DFT results

Task: estimate the rev-vdW-DF2 result for the AlH₂[CH3C(NCH3)2] adsorbate on the (0001) facet of Co (Me-amd: N,N'-dimethylacetamidinate).
Answer: longest Al-H bond length in the adsorbate 1.88 angstrom